Simulation summary

crystal	symmetry	case	functional	remark	result
amorphous Ga2O3	-	O atom (bonded to 3 Ga; 2.69 Å from the defect) at an O vacancy holding two H (charge 0; as two H on metals; the missing O was bonded to 3 Ga; nearest metals Ga at 1.8 Å, Ga at 1.8 Å, Ga at 2.5 Å, Ga at 3.1 Å and Ga at 3.5 Å)	DFT-r2SCAN	such values missed their lab check; a learned potential made the glass	¹⁷O NMR quadrupolar coupling parameter C_Q 5.32 MHz; η_Q 0.54
gas-phase reaction BCl2(NSi2H6) → BCl2 + NSi2H6	-	NSi2H6: disilylamido	PBE0-D3(BJ)	not checked against measurements	bond dissociation enthalpy (BDE) at 298 K 551.5 kJ mol⁻¹; ΔS_rxn at 298 K and 1 bar 209 J/(mol K)
gas-phase ion-pair formation e⁻ + Sb2 → Sb⁺ + Sb⁻ + e⁻	-	parent molecule: diantimony	ωB97M-V//ωB97X-D3(BJ)	not checked against measurements; an atom's spin-orbit lowering may be too small	thermochemical threshold at 0 K 10.03 eV
cubic In2O3	-	Ru at the In position (Ru_In), charge +2, spin 3/2, on the In site with 6 O at a mean 2.18 Å, about S6 symmetry, nucleus: In with 6 O at 2.11 to 2.24 Å, 3.85 Å from the atom with the most spin, mean of 6 alike	r2SCAN on HSE06 geometries	the isotropic part lacks core polarization	A_iso(¹¹⁵In) 4.03 MHz; b(¹¹⁵In) (A∥ = a + 2b) 0.72 MHz
Cl/Si(001)-(2×1)	-	reaction SiH4(g) + Cl* → SiH3* + HCl(g) (exchange with a surface group; the two bonds swap partners) at a surface Si atom, 2.36 nm² cell	HSE06-D3(BJ)//r2SCAN+rVV10	not checked against measurements	precursor-state adsorption energy before reaction (negative = bound) -0.16 eV
SiN(C(CH3)(NCH(CH3)2))(CH(CH3)2)/CoSi2(111) (Si-terminated)	-	-	r2SCAN+rVV10//rev-vdW-DF2	the same calculation in rev-vdW-DF2 missed its lab check	energy of formation from CH4(g), NH3(g), SiH4(g) and H2(g) 4.96 eV
cubic diamond (C)	-	Ni at a substitutional site (Ni_C), charge +1, 1 unpaired electron, no free-carrier scattering, 1e20 defects/cm³	r2SCAN + T-matrix and Boltzmann transport	this method missed its lab check on dopants that give free carriers; leaves out scattering by the defect's spin or reorientation; rough, as its spin state depends on the k-points; rough, as a distortion around the defect is nearly unstable	lattice thermal conductivity κ_L at 300 K in the mass-only approximation for defect scattering 659 W m⁻¹ K⁻¹; κ_lat at 300 K with the defect modeled as a pure force-constant perturbation 366 W m⁻¹ K⁻¹
AlN	P6_3mc, no. 186	Al primary knock-on atom (PKA), wurtzite structure, bonded to 4 N, 192-atom cell at 0 K, kicked about 3° off the line of one of its bonds, towards that neighbour, 3° from pointing at a bonded neighbour, 108° from the c axis, on a line that passes 0.1 Å from the N atom 1.9 Å ahead, one trajectory after a recoil of 20.6 eV	r2SCAN molecular dynamics	-	kinetic energy of the primary knock-on atom at 3.78 fs 16.66 eV; kinetic energy of the primary knock-on atom at 4.81 fs 13.63 eV; kinetic energy of the primary knock-on atom at 7.3 fs 5.29 eV; kinetic energy of the primary knock-on atom at 11.38 fs 0.59 eV; kinetic energy of the primary knock-on atom at 15.92 fs 0.06 eV; kinetic energy of the primary knock-on atom at 23.72 fs 0.41 eV
a-InGaZnO4 surface, OH coverage 6.9 nm⁻²	-	reaction O-H* + O-SiH2(NHtBu)* → (O)2SiH2* + tBuNH2 (later ligand exchange; following O-H* + SiH2(NHtBu)2 → O-SiH2(NHtBu)* + tBuNH2; the grafted Si is bonded to one O of the surface), 1.16 nm² cell	HSE06-D3(BJ)//r2SCAN+rVV10	not checked against measurements; may be largely strain; one patch of a glass that a learned potential made	energy change of reaction up to the adsorbed products 0.60 eV
bare Ru(0001)	-	reaction [C3H7O]* + Ru(EtCp)2 → EtCp* + [C3H7O]Ru(EtCp) (Ru(EtCp)2 = bis(ethylcyclopentadienyl)ruthenium) at a full inhibitor layer of isopropanol (bound by iPrOH → C3H7O* + ½ H2; 3.8 per nm²), 1.57 nm² cell, gas at 10 Pa	transition-state theory on r2SCAN+rVV10	not checked against measurements; from a constrained structure, not a true saddle; the products lie above the transition state; the separated products may be too high; the top may be a constrained point on the way into the layer; with estimated vibrations	lg(r_net / s⁻¹) per site, competing pathways excluded, T = 150 °C -18.6; lg(r_net / s⁻¹) per site, competing pathways excluded, T = 250 °C -14.4; lg(r_net / s⁻¹) per site, competing pathways excluded, T = 350 °C -11.9
beta-Si3N4	-	Cr at the Si position (Cr_Si), net spin 3 μB at charge -1 and 4 μB at charge -2	DFT-r2SCAN	this method missed its lab check	(-1/-2) double acceptor level above the valence band 3.76 eV; (-1/-2) double acceptor level below the conduction band 1.23 eV
a shorted capacitor of tetragonal (P4mm) PbTiO3 (001) between Pt(001) electrodes	-	17 cation planes thick, ending in TiO2, fcc Pt strained to fit the film, abrupt single-domain model, with Sn in place of all the outermost cations at its top interface, polarized away from the top interface, planes counted from the interface that the polarization points away from	r2SCAN+rVV10	not checked against measurements	N(E_F) in cation plane 13 0.00070 per eV per cation; N(E_F) in cation plane 14 0.00077 per eV per cation; N(E_F) in cation plane 15 0.022 per eV per cation; N(E_F) in cation plane 16 0.042 per eV per cation; N(E_F) in cation plane 17 0.29 per eV per cation
Pca2₁ HfO2 with 6.25% Ti on the cation sites	-	stress-free, one quasi-random Hf30Ti2O64 cell	r2SCAN+rVV10	-	ε_r^S (static, mean) 23.0; low-frequency dielectric constant along [100], the long axis, at constant strain 20.3; constant-strain static dielectric constant, b-axis component 25.2; static k value along the polar c axis at fixed strain 23.5
hydroxylated monoclinic HfO2(-111), with 2.3 terminal OH and 2.3 bridging OH per nm²	-	surface Hf atom (bonded to 6 O, and to I of the adsorbate; 1.6 Å below the adsorbate-free surface's top heavy atom; one of 3 alike) beside intact adsorbed HfI4, coverage 0.76 per nm²	HSE06 ΔSCF on r2SCAN+rVV10 geometries	its lab check passed, but had no case like this; its calibration, in a metal, may not carry over; at best metastable, as a reacted form is lower; a bond of the surface opens; less sure for a transition metal in a compound	Hf 4f7/2 XPS peak position on a binding-energy scale zeroed at the adsorbate-free surface's vacuum level and calibrated with one measured line 21.51 eV
bare W(110)	-	reaction phenol → C6H5O* + H* (by C-H scission), 1.13 nm² cell, gas at 10 Pa	transition-state theory on r2SCAN+rVV10	this method missed its lab check on sticking probabilities; with estimated vibrations	lg(A/s⁻¹) for the forward reaction of the adsorbed reactant, T = 250 °C 13.0; log10[k(250 °C)/s⁻¹] for the adsorbed precursor state reacting 5.2
gas-phase dissociation SnMe3(dmp) → SnMe3 + dmp	-	dmp: 3-dimethylaminopropyl	B2GP-PLYP-D3(BJ)//ωB97X-D3(BJ)	not checked against measurements	BDE at 0 K 2.93 eV
WC	P-6m2, no. 187	Ag at the W position (Ag_W)	optB86b-vdW on r2SCAN geometries	not checked against measurements	dissolution energy of Ag with elemental bulk Ag and W as reference states 5.67 eV
a-InGaZnO (In:Ga:Zn = 5:1:6)	-	Zn atom (bonded to 5 O; 3.85 Å from the defect) at interstitial H (charge -1; as H on metal; nearest metals Zn at 1.6 Å, Zn at 1.7 Å, In at 2.7 Å, In at 3.4 Å and Ga at 3.6 Å)	HSE06 on r2SCAN geometries	such values missed their lab check; a learned potential made the glass; usually not the lowest form at this charge; includes a lasting rearrangement of the glass	⁶⁷Zn quadrupolar coupling constant C_Q 32.4 MHz
4H-SiC	P6_3mc, no. 186	pair made of As at the Si position and a C vacancy defect (As_Si–Vac_C), 4H polytype, charge +2, spin 1/2, on the hexagonal site of C and the hexagonal site of Si, about C3v symmetry, nucleus: As with 3 C at 1.95 Å, part of the defect and with the most spin	DD-PBE0 on HSE06 geometries	-	C_Q(⁷⁵As) -73.7 MHz; spin-up minus spin-down electron count in the atom's Voronoi cell 0.218 electrons
WSi2	I4/mmm, no. 139	C11b structure, in biaxial tension in (100), equal strains in the plane, free along its normal	DFT-r2SCAN	-	min. phonon freq. (6% biaxial strain, small-supercell q-points, excl. Γ acoustic modes, imaginary if < 0) 1.82 THz; min. phonon freq. (8% biaxial strain, small-supercell q-points, excl. Γ acoustic modes, imaginary if < 0) 0.47 THz
reaction TiCl* + H* → Ti* + HCl* on Si-terminated C49-TiSi2(021) (axes a < c < b)	-	-	optB88-vdW//rev-vdW-DF2	this method puts whole depositions too far uphill	Δ_rE for separately adsorbed species 2.37 eV
CH2 on a tetragonal MoSi2(110) surface terminated by both Mo and Si atoms	-	-	RPBE//rev-vdW-DF2	the same calculation in rev-vdW-DF2 missed its lab check	energy of formation from CH4(g) and H2(g) 1.05 eV
CH3C(C)CH adsorbed on the (110) facet of Mo3Si with Si as the terminating layer	-	-	optB88-vdW//rev-vdW-DF2	the same calculation in rev-vdW-DF2 missed its lab check	energy of formation from CH4(g) and H2(g) 3.58 eV
RuAl(110) (clean surface)	-	C atom (bonded to H and 2 C; one of 4 alike) of intact adsorbed MgCp2, coverage 1.00 per nm²	RPBE ΔSCF on r2SCAN+rVV10 geometries	not checked against measurements; partly dissociated, with a bond stretched by over 18%; at best metastable, as a reacted form is lower	core-level C 1s binding-energy shift (relative to C bonded to H, 2 C and Mg in gaseous MgCp2, after adding the adsorbate-free surface's work function) -1.43 eV